| compound | symmetry | system | measured | theory | result |
|---|---|---|---|---|---|
| Y3Cd2Ag | P4/mmm | - | - | HSE06 hybrid DFT | density of states within about 0.2 eV of the Fermi energy 0.623 states/eV per atom |
| Co2Sn3Pb | Fmm2 | - | - | rev-vdW-DF2 | density of states within about 0.2 eV of the Fermi energy 0.573 states/eV per atom |
| nickel oxide | P3m1 | - | NiO (rock salt, Fm-3m): ordered moment = 2 μB (for Ni) | BEEF-vdW | density of states within about 0.2 eV of the Fermi energy 0.800 states/eV per atom; spin polarization ratio near the Fermi energy -79.66 %; maximum spin magnetic moment on a single atom 1.541 Bohr magnetons |
| NiCu5 | P2/m | - | - | r²SCAN+rVV10 | density of states within about 0.2 eV of the Fermi energy 0.410 states/eV per atom |
| Sc3ZrCu2 | P4/mmm | +2.4% biaxial strain in the (001) plane, other dimensions held | - | HSE06 hybrid DFT | density of states within about 0.2 eV of the Fermi energy 0.787 states/eV per atom; E_strained − E_unstrained 13.10 meV atom⁻¹; average in-plane stress (tensile positive) 4.189 GPa |
| MoIrSi | Imma | - | - | rVV10 | density of states within about 0.2 eV of the Fermi energy 0.550 states/eV per atom |
| LaYCd2 | Fm-3m | - | - | WC | density of states within about 0.2 eV of the Fermi energy 1.376 states/eV per atom; average band velocity magnitude at EF 2.307 10⁵ m/s |
| CoNiAl5 | Cm | - | - | OFR2 | density of states within about 0.2 eV of the Fermi energy 0.496 states/eV per atom |
| Cs2NaCdF6 | Fm-3m | +1.2% biaxial strain in the (001) plane | - | WC | density of states within about 0.2 eV of the Fermi energy 0.860 states/eV per atom |
| EuFeCoP2 | I-4m2 | - | - | rMS-RPBEl | density of states within about 0.2 eV of the Fermi energy 0.675 states/eV per atom; spin polarization ratio near the Fermi energy 35.44 %; maximum spin magnetic moment on a single atom 6.530 Bohr magnetons |
| Ti3MoRu2 | Cmmm | - | - | r2SCAN meta-GGA | density of states within about 0.2 eV of the Fermi energy 0.747 states/eV per atom; free-carrier plasma energy averaged over all directions 5.960 eV; directionally averaged resistivity–mean free path product 7.549 10⁻¹⁶ Ω m² |
| ZrVAs2 | P63mc | at the lattice parameters of ZrTiAs2 | - | r²SCAN+D3(BJ) | density of states within about 0.2 eV of the Fermi energy 0.728 states/eV per atom; spin polarization ratio near the Fermi energy 44.65 %; maximum spin magnetic moment on a single atom 2.073 Bohr magnetons |